r²SCAN predicts that a Ga atom (bonded to 4 O; 3.83 Å from the defect) at interstitial H (charge -1; as a hydroxyl; nearest metals Ga at 2.4 Å, In at 2.5 Å, Zn at 2.7 Å, In at 2.9 Å and In at 3.0 Å) in low-density a-InGaZnO<sub>4</sub> (ρ = 4.75 g/cm³) (remark: such values missed their lab check; a learned potential made the glass; metals trap two of the electrons, and in HSE06 such forms are almost never as stable as charge +1; the sign means little, as η is near 1) has a quadrupole coupling C_Q of ⁷¹Ga of -12.8 MHz and a field-gradient asymmetry η of 1.

LAK on r²SCAN geometries predicts that a Ga atom (bonded to 5 O; 2.92 Å from the defect) at interstitial H (charge -1; as H on metal; nearest metals Ga at 1.5 Å, Ga at 2.7 Å, Ga at 2.9 Å, Ga at 3.1 Å and Ga at 3.4 Å) in am-Ga<sub>2</sub>O<sub>3</sub> (remark: such values missed their lab check; a learned potential made the glass; usually not the lowest form at this charge) has a quadrupole coupling C_Q of ⁷¹Ga of 22.4 MHz.